Computed values

CO adsorbed on Ru(0001) bearing a monolayer H overlayer in fcc hollows (coverage 0.99 per nm², intact) was studied in r²SCAN+rVV10, where its shortest bond length between an C atom of the adsorbate and an Ru atom of the surface equals 1.84 Å and its largest C-O bond length change upon adsorption equals 0.021 Å.